Computed values

ordered Sc0.6In0.2Al0.2N [R3m] by PBE -> hole mass (harmonic mean over directions) 0.610 m_e, shear modulus (Hill average) 119.3 GPa, Young's modulus (Hill average) 298.0 GPa, elastic constant C11 385.7 GPa, elastic constant C12 121.9 GPa